DFT results

1. Ni6Pt12Cu (R-3): r²SCAN mean Bader charge on nickel atoms 0.46 e, mean Bader charge on platinum atoms -0.27 e, mean Bader charge on copper atoms 0.46 e
2. Y3Ir7Zn2 (R-3m): r²SCAN free-carrier plasma energy without interband screening 2.35 eV, unscreened plasma energy (minimum over polarisation directions) 1.87 eV, lowest bulk plasmon energy 13.62 eV, quasi-static Q_LSPR (−ε1/ε2) at 633 nm 0.44, solar energy absorption of an opaque layer 36 %, luminous transmittance T_lum for a 10 nm thin film 19 %
3. elemental silicon (Si) (Cm): r²SCAN shifted to the HSE06 gap n(0) 3.32, clamped-ion dielectric permittivity ε(∞) 11.0, real part of the complex refractive index at 589 nm 3.82, long-wavelength refractive-index anisotropy 0.074, refractive-index anisotropy at 589 nm 0.136, direct optical absorption onset E_onset at 1 μm⁻¹ 2.46 eV [measured: Si (Fd-3m): refractive index 3.44 (infrared), electronic permittivity 11.8 (square of refractive index, optical refractive index)]
4. BaRh2SnP (I4mm): r²SCAN interband contribution to ε2 at 0.5 eV 22, interband contribution to ε2 at 0.75 eV 20, interband contribution to ε2 at 1 eV 19, interband contribution to ε2 at 1.25 eV 20, interband contribution to ε2 at 1.5 eV 15, interband contribution to ε2 at 2 eV 16
5. U6CN5 (C2/m): HSE computed energy band gap 0.00 eV
6. Mg2SnBi (P4/mmm): r²SCAN+rVV10 mean Bader charge on magnesium atoms 1.45 e, mean Bader charge on tin atoms -1.41 e, mean Bader charge on bismuth atoms -1.48 e
7. NiAs-type aluminum monophosphide: r²SCAN ωp 3.10 eV, Fermi velocity vF (rms) 7.81 ×10⁵ m/s, bulk resistivity × electron mean free path 43.9 ×10⁻¹⁶ Ω m², lowest Drude plasma frequency 2.75 eV, plasma frequency along the direction where it is highest 3.70 eV, ρλ product along the best axis 31.3 ×10⁻¹⁶ Ω m²
8. Tl3Ce3FeSe8 (R-3m): r²SCAN+rVV10 nearest-neighbour Fe–Se distance 2.67 angstrom, nearest-neighbour Ce–Se distance 2.91 angstrom, nearest-neighbour Tl–Se distance 3.25 angstrom
9. Mg3(TeO3)2Br2 (C2/m): r²SCAN+rVV10 computed minimum direct band gap with spin-orbit coupling 3.68 eV
10. Hf6MoPd (I4/mmm): r²SCAN real part of the dielectric function at 633 nm 0.20, imaginary dielectric function ε2(633 nm) 21
11. KCuZnF6 (Imma): r²SCAN electron effective mass mn* (density of states) 3.5 mₑ, effective density of states for electrons at T = 300 K 1.6e+20 cm⁻³, energy offset of the next same-spin conduction band 0.00 eV, effective hole mass 2.4 mₑ, hole density-of-states effective mass 2.9 mₑ, hole effective density of states (Nv) at 300 K 1.3e+20 cm⁻³
12. Zr2TaRu3 (Cmmm): r²SCAN N(EF) including spin-orbit coupling 0.54 per eV per atom, SOC-corrected cohesive energy 6.76 eV per atom
13. Ti3Pd2Pt (P4/mmm): r²SCAN elastic shear modulus 73.2 GPa, Young's modulus E 193 GPa, Poisson's ratio (μ) 0.32, theoretical density 9.90 g/cm3, hydrostatic bulk modulus 178 GPa, universal elastic anisotropy index 1.0
14. CuN4S4Cl2 (Pnma): HSE computed min. direct gap 2.76 eV
15. BaPdPbSn2 (I4mm): r²SCAN average volume per atom 28.2 Å³/atom
16. Ca5Ag2Sn5 (C2/m): r²SCAN mean Bader charge on calcium atoms 1.36 e, mean Bader charge on silver atoms -0.70 e, mean Bader charge on tin atoms -1.08 e
17. Ti3MnRh2Ga3 (P-62m): r²SCAN free-carrier plasma energy without interband screening 2.64 eV, unscreened plasma energy (minimum over polarisation directions) 2.34 eV, lowest bulk plasmon energy 14.42 eV, solar energy absorption of an opaque layer 48 %, luminous transmittance T_lum for a 10 nm thin film 14 %, width of the energy range where the principal components of Re ε differ in sign 0.00 eV
18. C3H9ClOPdS (P2_1/c): r²SCAN+rVV10 magnitude of e²qQ/h at the S site 16.7 MHz, highest NQR transition frequency for S 8.69 MHz, electric field gradient Vzz at Cl -9.70 ×10²¹ V/m², quadrupole asymmetry parameter for chlorine 0.72, magnitude of e²qQ/h at the Cl site 19.2 MHz, highest NQR transition frequency for Cl 10.4 MHz
19. monostrontium ruthenate (SrRuO3) (C2/m): r²SCAN formation energy from the elements -1.92 eV per atom
20. LaPdTl (P-62m): r²SCAN interband contribution to ε2 at 0.5 eV 56, interband contribution to ε2 at 0.75 eV 33, interband contribution to ε2 at 1 eV 28, interband contribution to ε2 at 1.25 eV 29, interband contribution to ε2 at 1.5 eV 26, interband contribution to ε2 at 2 eV 18
21. CrPt4CuGa2 (P4/mmm): r²SCAN electric field gradient Vzz at Cr -1.96 ×10²¹ V/m², quadrupole asymmetry parameter for chromium 0.18, magnitude of e²qQ/h at the Cr site 7.11 MHz, highest NQR transition frequency for Cr 3.57 MHz, electric field gradient Vzz at Cu -1.81 ×10²¹ V/m², quadrupole asymmetry parameter for copper 0.21
22. indium monobismuthide (InBi) (Cmce): r²SCAN+rVV10 minimum In–In interatomic distance 3.16 angstrom, nearest-neighbour In–Bi distance 3.28 angstrom
23. SrRh4Sb12 (Im-3): r²SCAN density of states at the Fermi level 0.49 per eV per atom
24. CaC2-type ytterbium dicarbide: r²SCAN average volume of ytterbium atoms by Bader partitioning 14.1 Å³, average volume of carbon atoms by Bader partitioning 13.9 Å³
25. Y3Rh2Sn3 (P-62m): r²SCAN average volume of yttrium atoms by Bader partitioning 15.3 Å³, average volume of rhodium atoms by Bader partitioning 24.5 Å³, average volume of tin atoms by Bader partitioning 29.2 Å³
26. C10H2N4O8Pb3 (C2/c): r²SCAN+rVV10 shifted to the HSE06 gap b-axis refractive index at 589 nm 1.92, n(589 nm) for E ⊥ bc 1.95, refractive index along the c axis at 589 nm 2.06
27. Sc3ZrCo4 (P4/mmm): r²SCAN total magnetic moment per atom 0.20 μB/atom
28. InCrSe3 (P2_1/m): r²SCAN+rVV10 electric field gradient Vzz at In 19.1 ×10²¹ V/m², quadrupole asymmetry parameter for indium 0.37, magnitude of e²qQ/h at the In site 357 MHz, highest NQR transition frequency for In 58.9 MHz, electric field gradient Vzz at Cr 0.56 ×10²¹ V/m², quadrupole asymmetry parameter for chromium 0.79
29. UZrS3 (Pnma): r²SCAN density of states at the Fermi level 0.38 per eV per atom
30. Fr2RbScBr6 (Fm-3m): r²SCAN+rVV10 VB1–VB2 splitting 0.00 eV
31. SrAu2Ga5 (C2/m): r²SCAN elastic shear modulus 27.6 GPa, Young's modulus E 73.0 GPa, Poisson's ratio (μ) 0.32, theoretical density 8.59 g/cm3, hydrostatic bulk modulus 65.8 GPa, universal elastic anisotropy index 0.74
32. TaPtB (Cmcm): r²SCAN formation energy from the elements -0.79 eV per atom